Simulation summary

With PET-OMat-S (machine-learned potential), we obtain for Li2NiAs2 [Cmcm] (remark: without LO-TO splitting) a highest optical phonon frequency at Γ of 352 1/cm.
Calculations on PtCuAl2 [Cm] with LAK (remark: doubtful: it includes the strain energy of another functional's geometry) yield a heat of formation of -0.61 eV per atom.
With DFT (PBEsol), we obtain for Lu3Si2F [P-4m2] a DOS within ~0.2 eV of EF of 0.789 states/eV per atom.
With PBE+D3(BJ), we obtain for ilmenite-type ZnSiO3 a calculated minimum direct band gap of 3.712 eV.
With HSE03, we obtain for a nanosheet of CaH4MgO4 (fixed CaH4CdO4 cell) a calculated minimum direct band gap of 4.619 eV.
With SevenNet-l3i5 (machine-learned potential), we obtain for Cs2HfCl6 [Fm-3m] a cell volume per atom of 34.5 Å³/atom.
With DFT (PBE), we obtain for CoAlNi2 [R3m] a cell volume per atom of 11.6 Å³/atom.
Calculations on TiSnSi2O8 [Immm] with DFT (PBE) yield a cell volume per atom of 9.8 Å³/atom.
With revPBE, we obtain for L12 InPt3 [Pm-3m] a bulk modulus B of 186 GPa.
With DFT (PBE), we obtain for ordered In0.5Ga0.5As [R-3m] (remark: doubtful) a ⟨vF⟩ of 7.461 10⁵ m/s.
With PBE+D3, we obtain for Li2AuP [Cmcm] a calculated band gap of 0.00 eV.
With DFT (PBEsol), we obtain for CsCl-type CsBr [Pm-3m] a bulk modulus B of 16 GPa. In experiments on it, the bulk modulus is 15.93 GPa (CsCl structure, 298 K, from single-crystal elastic constants).
With DFT (PBEsol), we obtain for niccolite (NiAs) (at p = 5 GPa) a minimum optical phonon frequency ω_min at the Γ point (imaginary modes negative) of 129.6 1/cm.
With PBE+D3(BJ), we obtain for WMo3S3Se5 [P3m1] (-3.6% biaxial strain in the (0001) plane) a strain perpendicular to the (0001) plane of 1.426 %.
With PET-OMat-S (machine-learned potential), we obtain for NiCuSi2 [Pmn21] a bulk modulus B of 133 GPa.
Calculations on Hf4CN3 [Pm-3m] with DFT (PBEsol) yield a DOS within ~0.2 eV of EF of 0.269 states/eV per atom.
Calculations on M'-YTaO4 [P2/c] (biaxial ε∥ = -0.8%, (001) plane) with DFT (PBE) yield a maximum distance from O to its first-shell neighbors of 1.995 Å and a strain perpendicular to the (001) plane of 0.527 %.
Calculations on CdZn2S2Se [I-4m2] with DFT (PBEsol) yield a minimum optical phonon frequency ω_min at the Γ point (imaginary modes negative) of 59.31 1/cm.
With PW91, we obtain for BaSiCO [P3m1] a heat of formation of -0.86 eV per atom.
Calculations on HfSSe [P3m1] (biaxial ε∥ = +1%, (0001) plane) with GW (G₀W₀@LDA) yield a calculated minimum direct band gap of 2.381 eV.
Calculations on Li2SnMoO6 [R-3] (biaxial ε∥ = -4.5%, (0001) plane) with DFT-LDA yield a minimum optical phonon frequency ω_min at the Γ point (imaginary modes negative) of 175.7 1/cm.
Calculations on Lu2FeGa8 [P4/mmm] with DFT (PBE) yield a crystallographic density Dx of 8.255 g/cm3, a ⟨dNN⟩ of 2.733 Å, an a of 4.188 Å, a lattice parameter c of 11.05 Å and a Fe-site bond length averaged over the 8 nearest neighbours of 2.461 Å. In experiments on it, a = 4.195, c = 11 Å (Ho2CoGa8 type).
With PET-OMAD-S (machine-learned potential), we obtain for Ni3Au2Cd3 [Pmmm] (biaxial ε∥ = +1.6%, (001) plane) (remark: without LO-TO splitting) a highest optical phonon frequency at Γ of 203 1/cm.
With BLYP, we obtain for Co6PtNi [P-6m2] (+2% uniaxial strain along [11-20]) a net magnetic moment μ of 1.36 Bohr magnetons per atom.